## RbZn3Sb3 in Fmmm
r²SCAN+rVV10 results
signed distance to the hull of all other phases (positive above): 48 meV per atom
electronic density of states at the Fermi level N(EF): 0.20 per eV per atom